First-principles data

Q: What does r²SCAN give for U3Si2C2 (space group I4/mmm)?
A: The C$_{abs}$/V of a small sphere in water (400–700 nm) is 14 μm²/μm³ and the C$_{abs}$/V of a small sphere in water (700–1350 nm) is 4.2 μm²/μm³.